Computed values

| Formula | Symmetry | Method | Mean atomic volume [A^3/atom] |
|---|---|---|---|
| ThHfO4 | P2/c | r2SCAN | 13.6 |